When an O atom (bonded to 3 In; 3.08 Å from the defect) at interstitial H (charge -1; as H on metal; nearest metals In at 1.8 Å, Zn at 2.0 Å, Zn at 2.4 Å, Zn at 2.5 Å and In at 3.2 Å) in reduced-density amorphous InGaZnO4 (ρ = 5.24 g cm⁻³) is calculated with r2SCAN meta-GGA (remark: such values missed their lab check; a learned potential made the glass; usually not the lowest form at this charge), the quadrupole coupling C_Q of ¹⁷O is 5.19 MHz and the field-gradient asymmetry η is 0.28.